DFT results

1. hydroxylated α-cristobalite SiO2(101) (4.9 OH/nm², single silanols), etch step (*O)3Si(CF3) + H2O(g) → (*O)2Si(CF3)(OH) + *OH (H2O breaking the Si-O back bond), 1.63 nm² cell: r2SCAN+rVV10 length of the new silicon–oxygen bond in the reaction product 1.63 angstrom, length of the new oxygen–hydrogen bond in the reaction product 0.98 angstrom